First-principles data

4H-SiC (P63mc), S on C's site next to a vacancy of Si, 4H polytype, charge -1, spin 1/2, on the hexagonal site of C and the quasi-cubic site of Si, about C1 symmetry, nucleus: Si with 4 C at 1.84 to 1.89 Å, 1.84 Å from the atom with the most spin | PBEsol on HSE06 geometries | spin density integrated over the atom's Voronoi cell: 0.012 electrons